a-La₂Hf₂O₇, reaction La-O + H2O → La-OH + H-O of one molecule with one La-O bond, at one 2.5 Å bond picked for a low product, with the attacked La bonded to 7 O, and the leaving O to 2 Hf and 1 La at angles of 105° and 108° to the bond, with the molecule beside it, before it reacts by r²SCAN+rVV10 (remark: a learned potential made the glass; other bonds change too) -> distance of the departing oxygen atom from the attacked lanthanum atom 2.74 Å, distance between the attacked La and the O of the molecule 2.49 Å, O(molecule)–H(transferred) distance 1.01 Å, d(O_leaving–H_transferred) 2.23 Å